According to HSE06+D3, monoclinic Be2F3I (No. 8) (uniaxial strain ∥ [010]: +1%) has a longest Be bond length in the first coordination shell of 1.570 Å and a mean transverse strain ε_trans of -0.237 %. According to HSE, monoclinic Be3Hg2Se3Te2 (No. 8) (uniaxial strain ∥ [010]: -2%) has a longest Be bond length in the first coordination shell of 2.496 Å and a mean transverse strain ε_trans of 0.498 %.